First-principles data

VCuNi in P6̄m2, #187
functional: PET-OMat-S (machine-learned potential)
remark: without LO-TO splitting
highest Γ-point phonon frequency: 258 1/cm

Hf₂PdSi₂ in Immm, #71
functional: r²SCAN
lowest optical phonon frequency at Γ (imaginary shown as negative): 118.7 1/cm

HfTaNbC3 in Imm2
functional: SevenNet-0 (machine-learned potential)
K_0: 295 GPa

InPtAl5 in P4/mmm
functional: PBEsol
lowest optical phonon frequency at Γ (imaginary shown as negative): 50.53 1/cm

ordered Cd₀.₇₅Mg₀.₂₅S₀.₅Se₀.₅ in R3m, #160
functional: HSE06
formation energy from the elements: -0.94 eV per atom

Cs₂SrMg₂S₄ in C2/m, #12
functional: PBEsol
remark: doubtful
hole eff. mass (directional harmonic avg.): 1.512 mₑ

CaYCuAg in F4̄3m, #216
functional: PBEsol
lowest optical phonon frequency at Γ (imaginary shown as negative): 70.78 1/cm
total EPC strength λ: 0.443
300 K electron mean free path: 6.005 nm

Rb2BaThTe4 in P2/m
functional: r²SCAN
remark: without LO-TO splitting
highest Γ-point phonon frequency: 133 1/cm